Simulation summary

## hexagonal lutetium monotelluride (LuTe) (space group P63/mmc, #194), I at the Te position (ITe), with 12.5% iodine
GGA-PBEsol results
a: 3.942 Å
unit-cell edge length c: 7.827 Å
average nearest-neighbor distance at the 6-coordinate dopant site: 3.037 Å
relative variation of the volume per atom: -0.463 %

## RbKAs2F12 (space group P-1)
GGA-PBEsol results
a: 4.998 Å
unit-cell parameter b: 5.001 Å
unit-cell edge length c: 10.03 Å

## CuBiSCl2 (space group Cmcm), I substituting for S, 1 in 6
PBE+D3(BJ) results
a: 4.218 Å
unit-cell parameter b: 12.35 Å
unit-cell edge length c: 8.507 Å
average nearest-neighbor distance at the 2-coordinate dopant site: 2.789 Å
relative variation of the volume per atom: 4.545 %

## GeSi3O8 (space group Immm), Al substituting for Si (site 2 of 2), 1 in 9
GGA-PBE results
a: 5.516 Å
unit-cell parameter b: 6.059 Å
unit-cell edge length c: 6.144 Å
average nearest-neighbor distance at the 6-coordinate dopant site: 1.888 Å
relative variation of the volume per atom: 1.147 %

## tetragonal FePt2Ni (space group P4/mmm, #123)
GGA-PBE results
a: 2.720 Å
unit-cell edge length c: 7.403 Å
volumetric mass density: 15.30 g/cm³
average nearest-neighbor distance: 2.668 Å
minimum interatomic distance: 2.667 Å
experimental value: a = 3.871, c = 3.635 Å (ferronickelplatinum), density = 15.39 g/cm³ (ferronickelplatinum, calculated from X-ray cell)

## wurtzite copper monoiodide
GGA-PBEsol results
a: 4.181 Å
unit-cell edge length c: 6.890 Å
experimental value: a = 4.31 Å (hP4)

## tetragonal stannic sulfide (SnS2) (space group I41/amd, #141), N at the S position (NS), substituted fraction x = 1/16
r²SCAN results
a: 7.341 Å
unit-cell edge length c: 10.36 Å
average nearest-neighbor distance at the 3-coordinate dopant site: 2.202 Å
relative variation of the volume per atom: -1.633 %

## monoclinic ordered Ga0.5Al0.5Sb (space group Pm, #6), Si at the Ga position (SiGa) (site 2 of 3), substituted fraction x = 1/6
r²SCAN results
a: 7.563 Å
unit-cell parameter b: 4.376 Å
unit-cell edge length c: 10.65 Å
average nearest-neighbor distance at the 4-coordinate dopant site: 2.655 Å
relative variation of the volume per atom: 0.549 %

## Ta2Nb4C3N3 (space group P3m1)
GGA-PBE results
a: 3.039 Å
unit-cell edge length c: 16.46 Å

## orthorhombic ZnSn2O5 (space group Cmcm, #63)
GGA-PBE results
a: 3.990 Å
unit-cell parameter b: 10.49 Å
unit-cell edge length c: 10.42 Å
volumetric mass density: 5.832 g/cm³
average nearest-neighbor distance: 2.034 Å
minimum interatomic distance: 1.977 Å

## ilmenite-type zinc metagermanate (space group R-3, #148), B at the Ge position (BGe), with 12.5% boron
GGA-PBE results
a: 5.010 Å
unit-cell edge length c: 14.18 Å
average nearest-neighbor distance at the 6-coordinate dopant site: 2.148 Å
relative variation of the volume per atom: -0.730 %

## hexagonal Mo3VS8 (space group P-6m2, #187)
PBE+D3(BJ) results
a: 3.146 Å
unit-cell edge length c: 23.88 Å

## Ge2Si5 (space group Cm)
GGA-PBEsol results
a: 16.95 Å
unit-cell parameter b: 3.900 Å
unit-cell edge length c: 9.527 Å

## rhombohedral Mn2NiAuSb2 (space group R3m, #160)
GGA-PBEsol results
a: 4.281 Å
unit-cell edge length c: 21.33 Å
volumetric mass density: 8.961 g/cm³
average nearest-neighbor distance: 2.550 Å
minimum interatomic distance: 2.474 Å

## monoclinic VSeO4 (space group P21/c, #14), Cl at the O position (Cl_O) (next to 1 Se and 1 V), with 3.12% chlorine
GGA-PBEsol results
a: 3.794 Å
unit-cell parameter b: 9.921 Å
unit-cell edge length c: 8.144 Å
average nearest-neighbor distance at the 2-coordinate dopant site: 2.357 Å
relative variation of the volume per atom: -0.010 %

## cubic MnAl12 (space group Im-3, #204)
r²SCAN results
a: 7.408 Å
volumetric mass density: 3.094 g/cm³
average nearest-neighbor distance: 2.640 Å
minimum interatomic distance: 2.640 Å
experimental value: a = 7.5 Å (1/0 cubic approximant)